We ran r²SCAN, of the electrons alone, at long wavelengths on KZn4Sb3O12 (R3, #146) and found that its refractive index n is 1.934 and its double refraction is 0.016.
We ran DFT-HSE06 on Cs12Hg11GeSb12Se36 (Cm, #8) and found that its heat of formation is -0.60 eV atom⁻¹.
When Ag2ZrTeO6 (R-3, #148) is calculated with DFT-r2SCAN, the heat of formation is -1.60 eV atom⁻¹.
We ran DFT-r2SCAN on barite-type barium manganate(VI) (remark: the magnetic order is undecided) and found that its maximum on-site magnetic moment is 0.80 Bohr magnetons and its ferromagnetic stabilization energy relative to the lowest competing magnetic order is 1 meV per magnetic atom.
We ran the study of adsorption in BEEF-vdW (on RPBE's structures) on the (123) face of intermetallic Ti5NbRh6 (Immm, #71) and found that its BEEF-vdW uncertainty in the adsorption energy of OH is 0.21 eV, its BEEF-vdW error estimate for E_ads(Cl) is 0.15 eV and its BEEF-vdW error estimate for the adsorption energy of Cl relative to that of OH is 0.13 eV.
When Bi24RhAs7S48 (P1, #1) is calculated with r²SCAN+rVV10, the K0 is 27 GPa.
We ran DFT-r2SCAN on the (01-12) face of hafnium titanium nitride (HfTi2N3) (P-3m1, #164) (remark: on (01−12), next to Hf) and found that its H2 dissociation barrier starting from the gas-phase molecule at the r2SCAN level is 0.289 eV, its r2SCAN activation energy for dissociation of adsorbed H2 is 0.41 eV, its r2SCAN transition-state energy for H2 dissociation is 0.29 eV and its r2SCAN final-state (FS) energy of H2 split into neighbouring adsorbates is -0.80 eV.
We ran r²SCAN+rVV10 on alpha-quartz germanium(IV) oxide and found that its shear modulus G is 27 GPa and its modulus of elasticity is 67 GPa. Experiment gives GeO2 (amorphous, vitreous) a Young's modulus of 45 GPa (77 K). Experiment gives GeO2 (tetragonal, P42/mnm) a shear modulus of 150 GPa (isotropic average).
We ran DD-RSH-CAM with spin-orbit coupling on kyawthuite (bismuth antimonate) and found that its computed excess of the smallest direct bandgap over the fundamental bandgap at the DD-RSH-CAM level is 0.24 eV.
We ran DFT-r2SCAN on intermetallic Zr2Cd (I4/mmm, #139) and found that its elongation ratio of the Wulff shape is 1, its Wulff shape flatness is 1.13, its largest {hkl} Wulff area fraction is 37.6 %, its weighted surface energy γ̄ (Wulff shape) is 1.56 J/m2, its energy of formation for a particle 5 nanometres in size is 0.143 eV atom⁻¹ and its ECS sphericity is 0.96.
We ran a hydrogen-like model (on r²SCAN's band mass) on substitutional sodium on the magnesium site in β-trimagnesium diarsenide (P-3m1, #164) (remark: a hydrogen-like estimate) and found that its energy of the defect's acceptor level (E_VBM = 0) is 0.01 eV and its deepest defect energy level (above the VBM or below the CBM, whichever is closer) is 0.01 eV.
When rhombohedral BiAlO3 (ion: Cu, by: interstitial, directions: 1) is calculated with HSE06 (on a learned potential's structures, which DFT didn't relax again where its forces were small, with any size correction from that potential's own relaxations, and in HSE06's lattice), the copper interstitial migration energy along the most favorable pathway (HSE06) is 1.349 eV.